Computed values

MgVSe2 [No. 51] was studied in HSE06, where its calculated lowest direct bandgap equals 3.09 eV.